First-principles data

Formula & Space group & Theory & Result \\
\hline
La₂AsH₃ & P3̄m1, #164 & DFT (r2SCAN) & computed least direct gap 1.77 eV \\
NaZrO(PO₄) & C2/c, #15 & hybrid DFT (HSE06) & computed least direct gap 5.90 eV \\
Mg4P2Te & R-3m & hybrid DFT (HSE06) & computed least direct gap 1.28 eV; density 2.65 g/cm³ \\
lithium molybdate & C2/c, #15 & hybrid DFT (HSE06) & computed least direct gap 4.76 eV \\
barium hydride iodide & P4/nmm, #129 & hybrid DFT (HSE06) & computed least direct gap 3.56 eV \\
KBe₂(CO₃)₂F & R3, #146 & hybrid DFT (HSE06) & computed least direct gap 7.79 eV \\
Pb2GeCl6 & P21/c & hybrid DFT (HSE06) & computed least direct gap 4.57 eV \\
NaInCl₂ & R3̄m, #166 & hybrid DFT (HSE06) & computed least direct gap 3.63 eV \\
sulvanite-type copper tantalum selenide & - & hybrid DFT (HSE06) & computed least direct gap 2.98 eV \\
Pb₂GaNbO₆ & Amm2, #38 & hybrid DFT (HSE06) & computed least direct gap 3.24 eV; computed band gap with spin-orbit coupling 3.22 eV \\
Cs₃CuAu₂As₂ & C2/m, #12 & DFT (r2SCAN) & computed least direct gap 1.62 eV \\
Ta₂Ir₃ZnSb₃ & Imm2, #44 & hybrid DFT (HSE06) & computed least direct gap 0.68 eV; density 12.93 g/cm³; energy above competing phases -36 meV/atom \\